Calculated properties

Task: estimate the r²SCAN result for KMo₂O₆ (Pmmn, #59).
Answer: ΔHf -2.09 eV/atom

Task: estimate the r²SCAN result for U₂Rh₃Si₅ (Ibam, #72).
Answer: ΔHf -0.84 eV/atom

Q: What does r²SCAN give for LiZrRuH6 (F-43m)?
A: The ΔHf is -0.38 eV/atom.

Task: estimate the r²SCAN+U result for RbLaO₂ (R3̄m, #166).
Answer: ΔHf -2.90 eV/atom

Task: estimate the r²SCAN result for LaSnSbO₆ (P6₃22, #182).
Answer: ΔHf -2.35 eV/atom

Task: estimate the HSEsol result for Cs₂GeI₂Br₄ (I4/mmm, #139).
Answer: ΔHf -1.12 eV/atom

Task: estimate the r²SCAN result for K₂Mn₅As₄ (P4̄m2, #115).
Answer: ΔHf -0.56 eV/atom

Q: What does r²SCAN give for LaInSb₂ (P4/nmm, #129)?
A: The ΔHf is -0.70 eV/atom.

Q: What does r²SCAN give for KFeO₃ (R3̄, #148)?
A: The ΔHf is -1.46 eV/atom.

Task: estimate the r²SCAN result for KLuHgTe₃ (R3m, #160).
Answer: ΔHf -1.09 eV/atom

Task: estimate the r²SCAN result for KRu(SO₄)₂ (R3̄, #148).
Answer: ΔHf -1.50 eV/atom

Task: estimate the r²SCAN+U result for CrTiO4 (Cmmm).
Answer: ΔHf -2.64 eV/atom

Q: What does r²SCAN+U give for Li3Cr2O5 (C2)?
A: The ΔHf is -2.28 eV/atom.

Q: What does r²SCAN give for SrGa2H2 (P-3m1)?
A: The ΔHf is -0.52 eV/atom.

Task: estimate the HSE06 result for Sr₃Er₂O₆ (R3̄c, #167).
Answer: ΔHf -3.13 eV/atom

Q: What does r²SCAN give for Ba₃Ir₄Ge₄ (I4̄3m, #217)?
A: The ΔHf is -0.61 eV/atom.

Task: estimate the r²SCAN result for ThGeSb (P4/nmm).
Answer: ΔHf -0.65 eV/atom

Task: estimate the PBE result for Cs4S (Pm-3m).
Answer: ΔHf -0.51 eV/atom

Q: What does PBE give for NaCdAs (P4/nmm, #129)?
A: The ΔHf is -0.37 eV/atom.

Task: estimate the PBE result for PbHfF6 (R-3).
Answer: ΔHf -3.19 eV/atom

Task: estimate the r²SCAN+rVV10 result for CsHgSbTe₃ (Cc, #9).
Answer: ΔHf -0.51 eV/atom

Task: estimate the PBE result for Ti₅CuAs₃ (P6₃/mcm, #193).
Answer: ΔHf -0.76 eV/atom

Task: estimate the r²SCAN result for Sr₃CoFeO₇ (I4mm, #107).
Answer: ΔHf -2.29 eV/atom

Q: What does r²SCAN give for SrGd₂Se₄ (Fd3̄m, #227)?
A: The ΔHf is -2.15 eV/atom.